First-principles data

rev-vdW-DF2 run on the reaction Si3H8* + Cl* → SiH3SiH2SiH2* + HCl* on Si-terminated PtSi(011) (axes b < a < c) precovered with 6.3 Cl per nm², 1.58 nm² cell (remark: this method missed its lab check on clean surfaces' barriers; the layer rearranges into a higher form than its reference, and a lower one may exist) finished: transition-state energy relative to the separately adsorbed reactants = 1.53 eV
optB88-vdW//rev-vdW-DF2 run on *CH3CH2OH → *CH2CH2OH + *H on PF3*-precovered Ir(111), 2.9 PF3* nm⁻², A = 1.03 nm² (remark: the same calculation in rev-vdW-DF2 missed its lab check on clean surfaces' barriers) finished: energy barrier for the surface reaction from the adsorbed initial state = 0.74 eV, reverse barrier height, E_b,rev, from products at infinite separation on the surface = 0.84 eV, change in transition-state energy from the clean surface, with both energies relative to the gas = -0.11 eV
LDA run on Sr-doped polar orthorhombic Hf0.5Zr0.5O2 (Pca2₁) with Sr on 6.25% of cation sites and charge-compensating vacancies on 3.12% of O sites, (111) film, ε_xx = ε_yy = -2%, single SQS cell (Hf15Zr15Sr2O62), lowest unconstrained switching pathway found, 32 f.u. switched (remark: not checked against measurements; the path passes a structure below both polar states) finished: ferroelectric switching barrier = 20.4 meV per formula unit
HSE run on monoclinic ZrO2 (P2_1/c), complex formed by a Nb atom occupying a Zr lattice site and a Sc atom occupying a Zr lattice site, charge -1, spin 1/2, about C1 symmetry, nucleus: Sc with 7 O at 2.07 to 2.32 Å, part of the defect, 3.87 Å from the atom with the most spin (remark: transition-metal guests' couplings missed their lab check) finished: Fermi contact hyperfine coupling of ⁴⁵Sc = 3.87 MHz, b(⁴⁵Sc) (where A_∥ = a + 2b) = 0.72 MHz
HSE run on α-quartz SiO2 (P3221), C on O's site next to Mg on Si's site, in its lowest form at each charge (remark: depends on the cell's size; the supercell may bias an open shell's anisotropy; not checked against measurements) finished: lowest principal value of the force dipole tensor at defect charge q = +1, Fermi level at the top of the valence band (positive when it dilates the crystal) = -24.5 eV, middle eigenvalue of the elastic dipole tensor, charge state +1, E_F at the valence band maximum (positive for lattice expansion) = -15.0 eV, maximum eigenvalue of the elastic dipole tensor P_ij for q = +1 and E_F = E_VBM (positive = expansive) = 13.0 eV
r2SCAN+rVV10 on r2SCAN geometries run on added In atom in a-TiO2, net charge +3, Fermi energy at midgap, cell average over ground-state sites (remark: not checked against measurements; a learned potential made the glass) finished: formation energy in the In-rich limit (bulk In reference) = -3.47 eV, E_sol (ref. free In atom) = -6.12 eV
RPBE//rev-vdW-DF2 run on surface dissociation step AlHCl2* + * → AlHCl* + Cl* on Al/Ru-terminated RuAl(110) (remark: this method puts whole depositions too far uphill) finished: reaction energy for separately adsorbed reactants and products = -0.09 eV
TASK run on O vacancy–H complex in the interface region of Al2O3 on the As-terminated (001) surface of In0.5Ga0.5As, 1.0 Å into amorphous Al2O3 from interface 1, the upper As-terminated In0.5Ga0.5As(001) face against Al2O3 (remark: one site in one model; shallow levels aren't counted) finished: q(E_F = E_VBM), In0.5Ga0.5As = 1 e, most stable defect charge when the Fermi energy is at the bottom of the In0.5Ga0.5As conduction band = -1 e
B3LYP-D4/C-PCM run on first transition state for breaking the Si-N bond of the cluster SiF3-NHSiF3 (modelling silicon nitride) by acid hydrolysis with H3O⁺ in water, 3 further explicit waters, etchant at 1 mol/L, associative path; at this point: Si-O forms finished: d(Si–N) for the bond to the leaving group = 1.695 angstrom, imaginary frequency magnitude = 125 cm^-1, length of the forming Si–O bond = 2.257 angstrom, angle θ between the incipient bond and the bond to the leaving group (LG) = 80 deg
PBEsol on r2SCAN geometries run on RuSi (Pm-3m), vacancy-mediated migration of Cd, substituting for Si, as a complex with a vacant Si site (remark: the same calculation in r2SCAN missed its lab check; may not be converged with the cell's size) finished: Q at fixed vacancy concentration = 2.37 eV
rev-vdW-DF2 run on the reaction CHNH* → CNH* + H* on Al/Cu-terminated η2-CuAl(001) (axes b < c < a) (remark: not checked against measurements) finished: reaction energy for separately adsorbed reactants and products = 1.14 eV
harmonic transition-state theory on r2SCAN+rVV10//rev-vdW-DF2 run on decomposition of surface-bound IrCl(CO)3 to surface-bound Ir(CO)3 and Cl on Si-terminated IrSi(011) (b < a < c) bearing an Ir precoverage of 19.1 per nm², A = 1.57 nm² (remark: the same calculation in rev-vdW-DF2 missed its lab check on clean surfaces' barriers; may be too fast, as any rise to the separated fragments isn't counted) finished: base-10 logarithm of the reactive sticking coefficient at 300 °C = 0.0
r²SCAN run on theta-Al2O3, Be_i migration, path: the lowest for long-range travel along one line, charge +2 (remark: a rival form or path lies close; not checked against measurements) finished: lowest eigenvalue of the saddle-point elastic dipole tensor relative to the orientation-averaged ground state (positive for lattice expansion) = -11.5 eV, intermediate principal value of the saddle-point elastic dipole tensor relative to the orientation-averaged ground state (positive = expansive) = -1.5 eV, highest principal value of the activation elastic dipole tensor (saddle point minus orientation-averaged ground state, positive for expansion) = 14.2 eV
optB88-vdW//rev-vdW-DF2 run on dissociation of adsorbed Si2Cl6 into adsorbed SiCl2SiCl3 and Cl on the Si-terminated C54-TiSi2(111) surface precovered with 8.8 CH3/nm², A = 1.36 nm² (remark: the same calculation in rev-vdW-DF2 missed its lab check on clean surfaces' barriers; the surface itself rearranges; may include a further rebuilding of the surface; the barrier may be too low, as DFT didn't follow the whole path) finished: energy barrier for the surface reaction from the adsorbed initial state = 1.48 eV, TS energy vs. gas-phase reactant = 0.86 eV
PBEsol on HSE06 geometries run on polar orthorhombic HfO2 (Pca2_1), complex formed by a F atom occupying an O lattice site and a La atom occupying a Hf lattice site, charge +1, spin 1/2, on the O site with 3 Hf at a mean 2.10 Å, about C1 symmetry, nucleus: Hf with 7 O at 2.03 to 2.26 Å, 4.01 Å from the atom with the most spin (remark: a lower, rearranged state exists; the electron may be partly the host's own) finished: spin density integrated over the atom's Voronoi cell = 0.008 electrons
optB88-vdW//rev-vdW-DF2 run on reaction 1/2 W(s) + HI(g) → 1/2 WI2(s) + 1/2 H2(g) (remark: not checked against measurements) finished: electronic energy of reaction = -0.75 eV, Gibbs reaction energy at 200 °C, all gases at 1 bar each = -0.27 eV, Gibbs reaction energy at 300 °C, all gases at 1 bar each = -0.18 eV, Gibbs reaction energy at 400 °C, all gases at 1 bar each = -0.09 eV
r2SCAN+rVV10 run on Ga-doped polar orthorhombic Hf0.25Zr0.75O2 (Pca2₁) with Ga on 6.25% of cation sites and charge-compensating vacancies on 1.56% of O sites, zero stress, one Zr23Hf7Ga2O63 SQS supercell, coherent switching, oxygen moving across the cation planes, Pbcm pathway finished: mean anion displacement relative to the cations = 0.759 angstrom, effective anion charge averaged over the switching path = -2.01 e
RPBE on rescaled r2SCAN geometries run on V2AlC (P6_3/mmc), N bound to the V vacancy, N coordinated by 3 Al and 2 V, vacancy formation energy included, N referenced to N2 gas and removed V to elemental V (remark: not checked against measurements) finished: heat of solution without zero-point correction = 3.18 eV, dissolution energy with r2SCAN zero-point correction = 3.22 eV
GGA-PBEsol run on amorphous InGaZnO4 surface carrying 6.9 × 10¹⁴ OH/cm², band of the antisymmetric Si-Cl stretch of Cl bonded to Si (3 modes per cell) at the reacting site before the step O-Si(SiCl3)Cl2* + H2O → O-Si(SiCl3)Cl(OH)* + HCl (earlier: Si2Cl6 binds at O-H and loses Cl as HCl; SiCl3 = trichlorosilyl), simulation cell of 1.2 nm² (remark: such values missed their lab check in r2SCAN+rVV10; one small patch, and a learned potential made the glass) finished: intensity-weighted band centre (harmonic) = 560 cm^-1
r²SCAN run on MgZnO2 (Pmc21) with H on 1.56% of the O sites (6.6×10²⁰ cm⁻³), ordered alloy, periodic array of neutral dopants, site beside 2 Mg and 2 Zn, at the undoped r2SCAN lattice, site symmetry m, no spin-orbit coupling (remark: not checked against measurements; another form is close in energy, and other methods may prefer it) finished: height of the Fermi level above the conduction band bottom in the undoped crystal with the same free-electron density and a uniform neutralising background = 0.754 eV
PBEsol ΔSCF on r2SCAN+rVV10 geometries run on bare AlN(10-10), O atom (in C12H10Co2O6; bonded to C, and to Al of the surface; O-C 1.28 Å, O-surface Al 1.88 Å; one of 3 alike) of reacted dicobalt hexacarbonyl tert-butylacetylene (rearranged), coverage 0.59 per nm² (remark: its lab check passed, but had no case like this; other products may be lower) finished: O 1s core ionization energy (relative to the vacuum level of the surface with no adsorbate, calibrated using one experimental peak) = 537.05 eV
r²SCAN run on amorphous gallium zinc oxide with an atomic Ga:Zn ratio of 1:1, Ga atom (bonded to 5 O; 3.98 Å from the defect) at an O vacancy (charge +2; the missing O was bonded to 4 Zn; nearest metals Zn at 2.3 Å, Zn at 2.5 Å, Zn at 2.7 Å, Zn at 2.7 Å and Ga at 3.3 Å) (remark: not checked against measurements; a learned potential made the glass; without the cell's charged background, about 0.2 eV higher per unit of positive charge; with the core hole its sign may differ) finished: initial-state Ga 1s core-level binding energy shift relative to the Ga average in the defect-free film = 0.41 eV, Ga 1s binding energy shift without final-state effects, relative to the same atom in the absence of the defect = 0.31 eV
HSE06 on r2SCAN geometries run on amorphous indium gallium oxide with an atomic In:Ga ratio of 1:5, O atom (bonded to 3 Ga; 3.19 Å from the defect) at an O vacancy (charge +2; the missing O was bonded to 3 Ga; nearest metals Ga at 1.6 Å, Ga at 2.0 Å, Ga at 2.1 Å, In at 2.9 Å and Ga at 3.6 Å) (remark: such values missed their lab check; a learned potential made the glass) finished: ¹⁷O quadrupole coupling constant (C_Q) = 6.17 MHz
harmonic transition-state theory on RPBE//rev-vdW-DF2 run on reaction Ru(EtCp)(dmpd)* → Ru(CH3C(CH)CHC(CH2)CH3)(EtCp)* + H* on Ru(10-15) precovered with 1.2 dmpd per nm², 1.69 nm² cell, dmpd: 2,4-dimethylpentadienyl (remark: may be too fast, as any rise to the separated fragments isn't counted) finished: log10 of the reactive sticking coefficient at 300 °C, neglecting site blocking by the layer = -22.2